rev-vdW-DF2 predicts that cotunnite-type tin dichloride [#62] ((100) biaxial strain, ε = +4.5%) has a longest distance from Sn to its first shell of neighbours of 3.450 Å and a strain normal to the (100) plane of -3.583 %.